Simulation summary

Compound & Space group & Functional & Remark & Result \\
\hline
inverse spinel NiGa$_{2}$O$_{4}$ & P4$_{1}$22 & r2SCAN+U and PBEsol+U & - & maximum thickness-shear electromechanical coupling coefficient k² 0.0 %; thin-film piezo coefficient e31f (max.) 0.00 C/m²; maximum thin-film energy harvesting figure of merit 0 GPa \\
YRhTe & F$\bar{4}$3m & r2SCAN & - & average Y vibrational frequency ω$_{av}$ 159 cm^-1; average Rh vibrational frequency ω$_{av}$ 121 cm^-1; average Te vibrational frequency ω$_{av}$ 127 cm^-1 \\
AgAlSeS & I212121 & r2SCAN & without LO-TO splitting & highest optical phonon frequency at Γ 430 cm^-1 \\
Sr$_{3}$Fe$_{2}$O$_{5}$ & Immm & r2SCAN+U & - & one-dimensional r.m.s. amplitude of vibration of strontium atoms at 0 K 0.039 Å; one-dimensional r.m.s. amplitude of vibration of iron atoms at 0 K 0.040 Å; one-dimensional r.m.s. amplitude of vibration of oxygen atoms at 0 K 0.061 Å \\